DFT results

Within PBEsol ΔSCF on r2SCAN+rVV10 geometries, a surface Ti atom (bonded to 6 O; 1.6 Å below the adsorbate-free surface's top heavy atom) beside intact adsorbed HfCl4 on (001)-oriented anatase TiO₂ after surface hydroxylation (4.7 × 10¹⁴ terminal OH groups/cm²) (areal coverage of 0.78 per square nanometer) (remark: its lab check passed, but had no case like this; the real surface's full reconstruction is left out; its calibration, in a metal, may not carry over; less sure, as electrons probably drifted into a level that the hole pulls down; less sure for a transition metal in a compound) is found to have a core-level Ti 2p3/2 binding energy (from the vacuum level of the adsorbate-free surface, calibrated to one measured line) of 463.19 eV.
A Ti atom (bonded to 5 N at 1.98 to 2.25 Å and 1 Si at 2.98 Å; 2.2 Å from the defect's centre; in the electrode's outer plane) at an O vacancy (2.0 Å into the amorphous SiO2 from the electrode's outer plane) in a stack of amorphous SiO₂ layer between (001)-oriented TiN electrodes with an additional 1.7 oxygen atoms per square nanometre was studied in PBEsol ΔSCF on r2SCAN geometries (remark: atoms' shifts narrowly missed their lab check; one small model of the interface), where its core-level Ti 2p3/2 binding energy (from the Fermi level, calibrated to one measured line) equals 455.42 eV, its core-level Ti 2p binding-energy shift (relative to the mean line inside the electrode without the defect) equals -0.12 eV, its initial-state part of the Ti 2p shift (relative to the mean line inside the electrode without the defect) equals -0.13 eV and its final-state (screening) part of the Ti 2p shift (relative to the mean line inside the electrode without the defect) equals 0.01 eV.
Within RPBE ΔSCF on r2SCAN+rVV10 geometries, a surface Ti atom (bonded to 11 Ti, and to Mo and Cl of the adsorbate; 0.3 Å below the adsorbate-free surface's top heavy atom) beside the adsorbed product of the step MoCl5 → MoCl4* + Cl* on clean Ti(0001) (areal coverage of 0.84 per square nanometer) (remark: its lab check passed, but had no case like this; the product may have lower forms) is found to have a core-level Ti 2p3/2 binding energy (from the Fermi level, calibrated to one measured line) of 453.42 eV and a core-level Ti 2p3/2 binding-energy shift (relative to the substrate's own line) of -0.31 eV.
A Ti atom (in C6H18N3Ti; bonded to 3 N, and to 2 O of the surface) of the adsorbed product of the step O-H* + Ti(NMe2)4 → O-Ti(NMe2)3* + HNMe2 on hydroxylated hexagonal La2O3(0001), with 10.0 OH per nm² (coverage 0.83 per nm²) was studied in r2SCAN ΔSCF on r2SCAN+rVV10 geometries (remark: its lab check passed, but had no case like this; one of several forms of this termination; the surface is metastable, as it has a lower form; its calibration, in a metal, may not carry over; the product may have lower forms; a little less sure, as it converged slowly; less sure for a transition metal in a compound), where its core-level Ti 2p3/2 binding energy (from the vacuum level of the adsorbate-free surface, calibrated to one measured line) equals 459.69 eV.
A surface Ti atom (bonded to 5 N, and to Cl of the adsorbate; 0.1 Å above the adsorbate-free surface's top heavy atom) beside the adsorbed product of the step TaCl5 → TaCl4* + Cl* on clean TiN(100) (areal coverage of 0.86 per square nanometer) was studied in PBEsol ΔSCF on r2SCAN+rVV10 geometries (remark: its lab check passed, but had no case like this; its calibration, in a metal, may not carry over; the product may have lower forms), where its core-level Ti 2p3/2 binding energy (from the Fermi level, calibrated to one measured line) equals 455.20 eV.
A Ti atom (bonded to 6 N at 2.01 to 2.26 Å; bonded to the added N; in the electrode's outer plane) at N on O's site (2.1 Å into the amorphous Al2O3 from the electrode's outer plane) in a stack of metal-insulator-metal stack (amorphous Al₂O₃, TiN(001) electrodes) was studied in LAK ΔSCF on r2SCAN geometries (remark: atoms' shifts narrowly missed their lab check; one small model of the interface; the stack has a lower, rebuilt form), where its core-level Ti 2p3/2 binding energy (from the Fermi level, calibrated to one measured line) equals 455.39 eV and its core-level Ti 2p binding-energy shift (relative to the mean line inside the electrode without the defect) equals 0.34 eV.
Within PBEsol ΔSCF on r2SCAN+rVV10 geometries, a surface Ti atom (bonded to 8 Si, and to N and Zr of the adsorbate; 0.2 Å above the adsorbate-free surface's top heavy atom) beside reacted ZrCp(NMe2)3 (split into C9H17N2Zr (on Si and Ti) and C2H6N (on Ti)) on clean C54 TiSi₂(001) surface (areal coverage of 0.64 per square nanometer) (remark: its lab check passed, but had no case like this; the thin slab distorts; the surface is metastable, as it has a lower form; its calibration, in a metal, may not carry over; other products may be lower) is found to have a core-level Ti 2p3/2 binding energy (from the Fermi level, calibrated to one measured line) of 454.21 eV.